{"compound": "Pca2₁ HfO2 with 6.25% Eu on cation sites, compensated by vacancies on 1.56% of O sites", "system": "zero external stress, one Hf30Eu2O63 SQS supercell, one domain, index 1 for the long axis and 3 for the polar axis, pointing along P relative to fluorite", "method": "r2SCAN", "remark": "not checked against measurements", "e33 [C/m2]": -1.32, "e31 [C/m2]": -1.71, "e32 [C/m2]": -1.47, "e15 [C/m2]": -0.28, "e24 [C/m2]": 0.59}
{"compound": "wurtzite AlN co-doped with In (16.7% of cation sites) and Y (16.7% of cation sites)", "system": "zero stress, one Al32In8Y8N48 special quasirandom structure (SQS), single-domain", "method": "LDA", "remark": "not checked against measurements", "e33 [C/m2]": 1.75, "e31 [C/m2]": -0.70, "e15 [C/m2]": -0.45, "effective e31 of a clamped film [C/m2]": -1.47}
{"compound": "wurtzite AlN with Mg on 16.7% of the cation sites and Si on 16.7% of the cation sites", "system": "(0001) film at -3% biaxial strain, one quasi-random Al32Mg8Si8N48 cell, single domain", "method": "LDA", "remark": "not checked against measurements", "e33 [C/m2]": 1.05, "e31 [C/m2]": -0.82, "e15 [C/m2]": -0.59, "effective e31 of a clamped film [C/m2]": -1.10}
{"compound": "Pca2_1 HfO2:Sn with 6.25% Sn on the cation sublattice and 3.12% uncompensated O vacancies on the O sublattice", "system": "zero external stress, one Hf30Sn2O62 SQS supercell, one domain, index 1 for the long axis and 3 for the polar axis, pointing along P relative to fluorite", "method": "r2SCAN+rVV10", "remark": "not checked against measurements", "e33 [C/m2]": -1.28, "e31 [C/m2]": -1.76, "e32 [C/m2]": -1.66, "e15 [C/m2]": -0.32, "e24 [C/m2]": 0.54}
{"compound": "wurtzite GaN with 16.7% Y on the cation sublattice", "system": "(0001) film, equibiaxial strain +3%, one SQS realization (Ga40Y8N48), single polarization domain", "method": "r2SCAN+rVV10", "remark": "not checked against measurements", "e33 [C/m2]": 1.86, "e31 [C/m2]": -0.34, "e15 [C/m2]": -0.17, "effective e31 of a clamped film [C/m2]": -1.08}
{"compound": "polar orthorhombic (Pca21) Hf0.5Zr0.5O2 with Mg on 3.12% of the cation sites and compensating vacancies on 1.56% of the O sites", "system": "(111) film at +3% biaxial strain, one quasi-random Zr16Hf15MgO63 cell, single domain, axis 1 the long one and 3 along the polarization as counted from fluorite", "method": "LDA", "remark": "not checked against measurements", "e33 [C/m2]": -1.13, "e31 [C/m2]": -1.73, "e32 [C/m2]": -1.64, "e15 [C/m2]": -0.26, "e24 [C/m2]": 0.97}
{"compound": "wurtzite AlN co-doped with Mg (8.33% of cation sites) and Ti (8.33% of cation sites)", "system": "(0001) film, equibiaxial strain +2%, one SQS realization (Al40Mg4Ti4N48), single polarization domain", "method": "r2SCAN", "remark": "not checked against measurements", "e33 [C/m2]": 2.29, "e31 [C/m2]": -0.46, "e15 [C/m2]": -0.12, "effective e31 of a clamped film [C/m2]": -1.46}
{"compound": "wurtzite GaN co-doped with Ca (12.5% of cation sites) and Sn (12.5% of cation sites)", "system": "zero stress, one Ga36Ca6Sn6N48 special quasirandom structure (SQS), single-domain", "method": "PBEsol", "remark": "not checked against measurements; the gap is narrow, which makes responses unsure", "e33 [C/m2]": 1.05, "e31 [C/m2]": -0.46, "e15 [C/m2]": -0.31, "effective e31 of a clamped film [C/m2]": -0.84}
{"compound": "wurtzite AlN with Mg on 12.5% of the cation sites and Zr on 12.5% of the cation sites, with the dopants confined to every second basal plane", "system": "stress-free, Al36Mg6Zr6N48 cell, single domain", "method": "r2SCAN", "remark": "not checked against measurements", "e33 [C/m2]": 1.72, "e31 [C/m2]": -0.59, "e15 [C/m2]": -0.36, "effective e31 of a clamped film [C/m2]": -1.27}
{"compound": "wurtzite GaN co-doped with Li (12.5% of cation sites) and Ti (25% of cation sites)", "system": "zero stress, one Ga30Ti12Li6N48 special quasirandom structure (SQS), single-domain", "method": "PBEsol", "remark": "not checked against measurements; functionals disagree widely", "e33 [C/m2]": 1.33}
{"compound": "Sc- and Ta-codoped o-ZrO2 (Pca2₁), Sc at 3.12% and Ta at 3.12% of the cation sublattice", "system": "zero external stress, one Zr30ScTaO64 SQS supercell, one domain, index 1 for the long axis and 3 for the polar axis, pointing along P relative to fluorite", "method": "r2SCAN", "remark": "not checked against measurements", "e33 [C/m2]": -1.49, "e31 [C/m2]": -2.07, "e32 [C/m2]": -1.91, "e15 [C/m2]": -0.33, "e24 [C/m2]": 0.73}
{"compound": "polar orthorhombic (Pca21) ZrO2 with Y on 12.5% of the cation sites and F on 6.25% of the anion sites", "system": "stress-free, one quasi-random Zr28Y4O60F4 cell, single domain, axis 1 the long one and 3 along the polarization as counted from fluorite", "method": "r2SCAN+rVV10", "remark": "not checked against measurements", "e33 [C/m2]": -1.37, "e31 [C/m2]": -1.27, "e32 [C/m2]": -1.49, "e15 [C/m2]": -0.17, "e24 [C/m2]": 0.66}